Simulation summary

Within HSE06 ΔSCF on r2SCAN+rVV10 geometries, a surface Si atom (bonded to 3 Si, and to C of the adsorbate; 1.0 Å below the adsorbate-free surface's top heavy atom) beside intact adsorbed aniline on bare Si(111) reconstructed 2×2 with adatoms and rest atoms (surface coverage 0.65 nm⁻²) (remark: the real surface's full reconstruction is left out) is found to have a Si 2p3/2 core ionization energy (relative to the vacuum level of the surface with no adsorbate, calibrated using one experimental peak) of 104.29 eV and a Si 2p3/2 BE shift from the substrate signal of 0.19 eV.